Simulation summary

r²SCAN+rVV10 gives the (11-20) surface of B4PAs2Sb [R3m] (6.8 Å film) an electron affinity of 4.76 eV. LDA gives the (100) Pb5S2Se3 surface [#71] (8.5 Å thick film) an electron affinity of 3.73 eV. BEEF-vdW predicts that the (11-20) KZnP surface [#194] (8.1 Å thick film) has an electron affinity of 2.76 eV. rev-vdW-DF2 gives a two-dimensional (2D) nanosheet of BiSb3SeTe5 [#8] (number of layers: 1) (remark: doubtful) an electron affinity of 4.48 eV. N12-SX gives the (001) antiferroelectric KCN surface (21.1 Å thick film) an electron affinity of 1.04 eV. PBEsol+SOC gives the (110) MgVO3 surface [#63] (9.3 Å thick film) an electron affinity of 3.48 eV. vdW-DF2 gives the (100) ZnTe surface [#136] (11.1 Å thick film) an electron affinity of 4.14 eV. Experimentally, ZnTe (F-43m) has an electron affinity of 3.5 eV (approximate value). LDA predicts that a (100) film of CsVS3 (about 10 Å thick (on the ordered crystal's own axes)) (remark: doubtful) has an electron affinity of 4.40 eV. HSE06 predicts that the (11-20) surface of CsZnInCl6 [P312] (6.5 Å film) has an electron affinity of 3.39 eV. HSEsol gives a (001) surface slab of Ca2CdO3 (t_film ≈ 10 Å, surface ∥ parent {110}_cubic, outermost Ca → Mg) an electron affinity of 3.07 eV. r²SCAN gives the (100) K3VO4 surface [#121] (8.3 Å thick film) an electron affinity of 1.91 eV. r²SCAN gives the (100) Sc2Te3 surface [#70] (4.1 Å thick film) an electron affinity of 4.23 eV. r²SCAN+rVV10 gives the (010) LiC2HO2 surface [#2] (14.1 Å thick film) an electron affinity of 3.24 eV. HSE06+D3(BJ) gives neutral antisite Te on the Cl sublattice (Te_Cl) in a sheet of SbTeCl (36-atom host supercell) (remark: doubtful) an electron affinity of 5.22 eV. TASK gives a (110) surface slab of Cs2Ga2As2O (film thickness ~8 Å, plane indexed on the ordered lattice, Rb replacing the outermost Cs atoms) an electron affinity of 0.66 eV. GAM gives the (100) Cd5S2Te3 surface [#44] (6.6 Å thick film) an electron affinity of 3.83 eV.